Simulation summary

Compound; Case; Theory; Remark; Thermodynamic charge transition level ε(+2/+1) referenced to the InAs valence band maximum [eV]; Thermodynamic charge transition level ε(+1/0) referenced to the InAs valence band maximum [eV]; Thermodynamic charge transition level ε(+1/-1) referenced to the InAs valence band maximum [eV]
an As vacancy near the interface of Al2O3 on In-terminated InAs(001); 2.0 Å into the InAs from interface 1, the upper cation-terminated (001) face of InAs against Al2O3; TASK; "one site in one model; one charge is only metastable; a nearby site is lower; a lower state of another sort isn't counted; includes a wider rearrangement of the stack; the defect moves or rebonds away from this site; the same calculation in HSE06 missed its lab check"; -0.10; 1.06; 0.91